Calculated properties

Task: estimate the r²SCAN+U result for wolframite-type MnReO₄.
Answer: volume 11.4 Å³/atom